Simulation summary

Task: estimate the PBEsol result for Al2B3N4P [Cm].
Answer: mean distance from the P site to its 2 nearest neighbours 1.897 Å